Calculated properties

Q: What does HISS give for Mg4 S7 Se1 Zn4 [P3m1, No. 156]?
A: The calculated maximum gap around the Fermi energy is 3.635 eV and the calculated electronic gap between occupied and empty levels is 3.635 eV.

Q: What does r2SCAN give for a neutral S vacancy (next to 1 Mo and 2 Nb) in Nb2MoVS8 [Pmm2] (24-atom cell)?
A: The near-Fermi-level density of states (DOS, window half-width ≈ 0.4 eV) is 0.336 states/eV per atom, the electron spin polarization in an energy window around E_F is -27.64 %, the net μ_spin per cell is 4.842 Bohr magnetons and the highest spin moment of any atom is 1.223 Bohr magnetons.

Task: estimate the r2SCAN result for Ti10AlGa [C2/m].
Answer: near-Fermi-level density of states (DOS, window half-width ≈ 0.4 eV) 1.179 states/eV per atom and enthalpy of mixing ΔH_mix from the Cmmm end members Ti5Al and Ti5Ga 0.914 meV atom⁻¹

Task: estimate the mBEEF result for a neutral Ag vacancy (V_Ag) in Ag3 Au1 Ba8 [R-3m, No. 166] (periodic cell with 24 atoms).
Answer: near-Fermi-level density of states (DOS, window half-width ≈ 0.4 eV) 1.110 states/eV per atom

Q: What does r²SCAN-L give for Ba2 O6 Sr1 Ta1 [P21/c, No. 14]?
A: The near-Fermi-level density of states (DOS, window half-width ≈ 0.4 eV) is 1.013 states/eV per atom.

Task: estimate the BLYP result for a neutral Sn vacancy (site 1 of 2) in RbKSn2Bi2 [P3m1] (24-atom cell, from the pure elements) (remark: doubtful).
Answer: E_form 1.20 eV

Q: What does HSE06+D3 give for W2MoS4Te2 [Cm]?
A: The calculated band-gap energy is 1.32 eV.

Q: What does r2SCAN give for NiCu4Al5 [P4/mmm]?
A: The mean atomic volume is 12.6 Å³ per atom.

Q: What does r2SCAN give for Pd1 Y3 Zn2(110) surface [P4/mmm, No. 123] (film 7.5 angstroms in thickness)?
A: The surface energy γ is 1.19 J m⁻².

Task: estimate the N12-SX result for Ba1 Cu1 Sb1 Te3 [P21/m, No. 11].
Answer: calculated band-gap energy 1.10 eV

Q: What does LDA give for Te-site I (I_Te) in Ag1 Hg2 In1 Te4 [I-42m, No. 121] (substituted fraction x = 1/16) (remark: doubtful: it includes the strain energy of another functional's geometry)?
A: The substitution energy E_sub is -0.12 eV.

Task: estimate the HISS result for Br2 Cl4 Tl2 Zr1 [C2/m, No. 12].
Answer: average electron effective mass 1.75 m_e